Calculated properties

## Ba2SrSeO6 (Fm-3m), Br substituting for O, 1 in 24
DFT (PBEsol) results
total spin moment per cell: 1 μ_B
maximum site-projected spin moment: 0.143 μ_B

## Cu7 La1 O12 (Im-3), Cd_Cu center (6-fold site), on 1 of 14 sublattice sites
optPBE-vdW results
mean density of states in a window of roughly ±0.4 eV centred on EF: 0.448 states/eV per atom

## Au3 Ca2 Y1 (Cmmm)
PET-OMAD-S (machine-learned potential) results
G_Hill: 27.67 GPa
E_VRH: 72.38 GPa
Poisson's ratio νH in the Hill approximation: 0.308
longitudinal sound velocity vl (polycrystalline): 3.272 km s⁻¹
transverse elastic wave velocity in the polycrystal: 1.724 km s⁻¹
θD^el: 203.0 K

## (010)-oriented Ba1 F8 Mo2 surface (Immm), 4.2 Å thick
DFT (r2SCAN) results
remark: not the ground state
surface formation energy: 0.14 J/m2

## (110)-oriented Ag1 Cs1 K1 Sb1 surface (Ama2), 7.7 Å thick
HISS results
remark: doubtful: it includes the strain energy of another functional's geometry
surface formation energy: 0.42 J/m2

## D019 Ti3Sn (P63/mmc), Li substituting for Sn, 1 in 6
HSEsol+SOC results
mean density of states in a window of roughly ±0.4 eV centred on EF: 0.668 states/eV per atom

## Mo3 Te8 V1 (P-6m2), Vac_Mo^× center (site 1 of 2), 36 atoms per supercell
DFT (r2SCAN) results
remark: doubtful: the moment doesn't fit the electron count, so bands are partly filled on this k-mesh
total spin moment per cell: 4 μ_B
maximum site-projected spin moment: 1.246 μ_B

## ordered Mg0.5Hg0.5Se (P21/m), Hg_i^× center, 32-atom supercell, referenced to the pure elements
DFT (PBEsol) results
E_form: 1.70 eV